Calculated properties

adsorbate-free Ru (0001) facet, Cl atom (bonded to 3 Ru of the surface) of the adsorbed product of the step TaCl5 → TaCl4* + Cl*, adsorbed at an areal density of 0.99/nm²
functional: r2SCAN+rVV10
remark: the product may have lower forms
min. Cl-Ru bond length (to surface): 2.46 angstrom
d_max(Cl–Ru) to the surface: 2.49 angstrom
height z (z = 0 at the top heavy atom of the adsorbate-free surface): 1.9 angstrom